half-Heusler MnNiAs
functional: r²SCAN
largest atomic moment: 3.74 μB
magnetisation: 1.06 T
size of the spin polarisation at Fermi level: 81 %
lead of parallel spins over the best other order: 189 meV per magnetic atom

Hf1 Re1 [No. 221]
functional: r²SCAN
net moment: 0.0 μB per atom

Be4 Co3 S7 [No. 160]
functional: r²SCAN
largest atomic moment: 2.12 μB
magnetisation: 0.00 T
lead of parallel spins over the best other order: -167 meV per magnetic atom

La1 Mn1 O1 Sb1 [No. 129]
functional: r²SCAN+rVV10
strain at the best simple match to Fe(001) that keeps its symmetry: 4.5 %